Argon interstitial migration in ruthenium in P63/mmc, #194 (in the fastest direction, within the (001) plane, under 1 bar of Ar, as if the solution stayed dilute and no compound formed) was studied in r2SCAN + harmonic transition-state theory (remark: not checked against measurements; the small cell strains the interstitial, raising its energy; the small cell strains the saddle, raising its energy), where its log10 of the permeability in atoms/(m s) (100 °C) equals -187.8, its log10 of the permeability in atoms/(m s) (400 °C) equals -97.3 and its log10 of the permeability in atoms/(m s) (800 °C) equals -55.4. Argon interstitial migration in platinum dialuminide in Fm-3m, #225 (at rest Ar takes a site of Pt and pushes that atom out, under 1 bar of Ar, as if the solution stayed dilute and no compound formed) was studied in RPBE + harmonic transition-state theory on rescaled r2SCAN geometries and vibrations (remark: not checked against measurements; the lowest interstitial has a host atom off its site, which may take a high barrier to reach; in the undisturbed crystal it would dissolve less, bind to vacancies much more strongly and perhaps move faster; the saddle has a very soft mode, so its vibrations are rough; one saddle of the network is mostly a move of host atoms, with an assumed prefactor; reaching this path from the most stable site may cost more), where its log10 of the permeability in atoms/(m s) (100 °C) equals -70.6, its log10 of the permeability in atoms/(m s) (400 °C) equals -31.9 and its log10 of the permeability in atoms/(m s) (800 °C) equals -13.9. Within PBEsol + harmonic transition-state theory on rescaled r2SCAN geometries and vibrations, Br migration by the interstitial mechanism in Ti5Si3 in P63/mcm (in the fastest direction, along [001], under 1 bar of Br2, as if the solution stayed dilute and no compound formed) (remark: not checked against measurements; one saddle of the network is mostly a move of host atoms, with an assumed prefactor) is found to have a log10 of the permeability in atoms/(m s) (800 °C) of 6.3. Within RPBE + harmonic transition-state theory on rescaled r2SCAN geometries and vibrations, B migration by the interstitial mechanism in Ta in P42/mnm (in the fastest direction, within the (001) plane, under 1 bar each of B2H6 and H2, as if the solution stayed dilute and no compound formed) (remark: the same calculation in r2SCAN missed its lab check on diffusivities; beyond the dilute limit, so only a formal value) is found to have a log10 of the permeability in atoms/(m s) (100 °C) of 19.9, a log10 of the permeability in atoms/(m s) (400 °C) of 23.4 and a log10 of the permeability in atoms/(m s) (800 °C) of 25.1. Nitrogen interstitial migration in niobium carbide in Fm-3m, #225 (under 1 bar each of NH3 and H2, as if the solution stayed dilute and no compound formed) was studied in r2SCAN+rVV10 + harmonic transition-state theory on rescaled r2SCAN geometries and vibrations (remark: not checked against measurements; the defect's cell may have distorted, which slightly raises its energy; the barrier differs much at the rougher settings that chose the path), where its log10 of the permeability in atoms/(m s) (100 °C) equals -47.2, its log10 of the permeability in atoms/(m s) (400 °C) equals -15.5 and its log10 of the permeability in atoms/(m s) (800 °C) equals -0.6. Within r2SCAN + harmonic transition-state theory on rescaled RPBE geometries and vibrations, bromine interstitial migration in cobalt in Fm-3m, #225 (ferromagnetic, on the way Br takes a site of Co and pushes that atom out, under 1 bar each of HBr and H2, as if the solution stayed dilute and no compound formed) (remark: not checked against measurements; the small cell strains the interstitial, raising its energy; the small cell strains the saddle, raising its energy; one saddle of the network is mostly a move of host atoms, with an assumed prefactor; this functional tends to overestimate metals' moments) is found to have a log10 of the permeability in atoms/(m s) (100 °C) of -94.6, a log10 of the permeability in atoms/(m s) (400 °C) of -44.9 and a log10 of the permeability in atoms/(m s) (800 °C) of -21.6. Iodine interstitial migration in titanium monosilicide in Pnma, #62 (at rest I takes a site of Si and pushes that atom out, in the fastest direction, along [100], under 1 bar each of HI and H2, as if the solution stayed dilute and no compound formed) was studied in RPBE + harmonic transition-state theory on rescaled r2SCAN geometries and vibrations (remark: not checked against measurements; the lowest interstitial has a host atom off its site, which may take a high barrier to reach; in the undisturbed crystal it would dissolve less, bind to vacancies much more strongly and perhaps move faster; the small cell strains the interstitial, raising its energy; the small cell strains the saddle, raising its energy; one saddle of the network is mostly a move of host atoms, with an assumed prefactor), where its log10 of the permeability in atoms/(m s) (100 °C) equals -117.8, its log10 of the permeability in atoms/(m s) (400 °C) equals -57.7 and its log10 of the permeability in atoms/(m s) (800 °C) equals -29.8. Within r2SCAN + harmonic transition-state theory, nitrogen interstitial migration in cobalt monosilicide in P213, #198 (under 1 bar each of NH3 and H2, as if the solution stayed dilute and no compound formed) (remark: not checked against measurements) is found to have a log10 of the permeability in atoms/(m s) (100 °C) of -39.4, a log10 of the permeability in atoms/(m s) (400 °C) of -11.4 and a log10 of the permeability in atoms/(m s) (800 °C) of 1.8. Within PBEsol + harmonic transition-state theory on rescaled r2SCAN geometries and vibrations, carbon interstitial migration in diniobium nitride in P-31m, #162 (at rest C takes a site of N and pushes that atom out, in the fastest direction, within the (001) plane, under 1 bar each of CH4 and H2, as if the solution stayed dilute and no compound formed) (remark: not checked against measurements; the lowest interstitial has a host atom off its site, which may take a high barrier to reach; in the undisturbed crystal it would dissolve less, bind to vacancies more strongly and perhaps move faster; reaching this path from the most stable site may cost more; beyond the dilute limit, so only a formal value) is found to have a log10 of the permeability in atoms/(m s) (100 °C) of -21.0, a log10 of the permeability in atoms/(m s) (400 °C) of 0.6 and a log10 of the permeability in atoms/(m s) (800 °C) of 10.9.